Crystal  System  Theory  Remark  Isotropic ²⁹Si hyperfine coupling a [MHz]  Axial ²⁹Si hyperfine coupling b (A∥ = a + 2b) [MHz]
diamond cubic silicon  substitutional cobalt (CoSi), charge -1, spin 1, about Cs symmetry, nucleus: Si with 1 Co at 2.33 Å and 3 Si at 2.34 to 2.37 Å, 2.33 Å from the atom with the most spin  DD-PBE0 on HSE06 geometries  rough, as it's sensitive to the k-mesh; the isotropic part lacks core polarization  25.1  3.01
4H-silicon carbide  silicon-site yttrium (YSi), 4H polytype, charge 0, spin 1/2, on the quasi-cubic site of Si, about Cs symmetry, nucleus: Si with 4 C at 1.87 to 1.89 Å, 4.46 Å from the atom with the most spin, mean of 2 alike  DD-PBE0 on HSE06 geometries  rough, as it's sensitive to the k-mesh; the isotropic part lacks core polarization  -0.90  -2.73